First-principles data

crystal	symmetry	system	theory	remark	result
Sc-Zr-Mn-Bi compound Sc3Zr3MnBi2	P-62m	-	PBEsol	-	net moment 0.1 μB/atom
Zn7Se2Te5	Cm	point defect Br_Te (site 5 of 5), substituted fraction x = 1/15	PBEsol	-	substitution energy 0.8 eV
strontium palladium zinc silicide Sr2Pd4ZnSi3	P-4m2	point defect Ga_Si (5-fold site), 6.67% Ga doping	HSE03	-	density of states within about 0.4 eV of the Fermi level 0.391 states/eV per atom
MgZn2S2Se	P3m1	neutral Mg vacancy (next to 4 S), 48-atom cell	DD-r²SCANH	-	theoretical widest gap near the Fermi level 2.666 eV; theoretical gap between filled and empty levels 0.445 eV; largest spin moment on one atom 0.304 μB
CuTa2O6	Imm2	(100) surface, 11.3 Å film	HSE06	-	mean distance to the nearest neighbour 1.904 Å; distance between the film's outermost nuclei 10.92 Å; shortest distance between two atoms 1.815 Å
yttrium platinum silicide Y2PtSi	Amm2	(010) facet, film thickness 4.0 Å	r²SCAN+SOC	-	surface energy 1.4 J/m2
chalcopyrite silver aluminum sulfide	-	neutral point defect Va_Al, relative to the pure elements, supercell of 40 atoms	r²SCAN+D4	-	defect formation energy 6.4 eV
Sc-Ni-Ag compound Sc5NiAg4	-	(110)-oriented slab, film thickness ~9 Å, plane indexed on the ordered lattice, Cu replacing the outermost Ag atoms	BEEF-vdW	-	work function 3.5 eV
hafnium molybdenum arsenide HfMoAs	P-62m	-	WC	-	density of states within about 0.2 eV of the Fermi level 0.387 states/eV per atom
FePt5	P-62m	(10-10) surface, 8.2 Å film	PBEsol	-	surface energy 2.4 J/m2
Hf3ZrC4	Pm-3m	neutral Zr vacancy, 32-atom cell	PBEsol	doubtful: the cell's symmetry or starting geometry may have kept it from a lower structure	density of states within about 0.4 eV of the Fermi level 0.247 states/eV per atom
Ca-Pd-In compound Ca2PdIn	P4/mmm	-	LDA	-	density of states within about 0.2 eV of the Fermi level 0.495 states/eV per atom; mean Fermi velocity 6.463 10⁵ m/s
PbSn4STe4	I4/mmm	-	MACE-MPA-0 (machine-learned potential)	-	volume 32 Å³/atom
Co-Ni compound CoNi4	I4/m	(110) facet, film thickness 7.8 Å	HSE06	-	work function 4.1 eV
Ti-Ta-Al compound TiTaAl4	I-4m2	-	MVS	-	density of states within about 0.4 eV of the Fermi level 0.422 states/eV per atom
titanium vanadium germanide Ti4VGe3	I4/mcm	(101) facet, film thickness 6.6 Å	PBEsol	-	surface energy 2.1 J/m2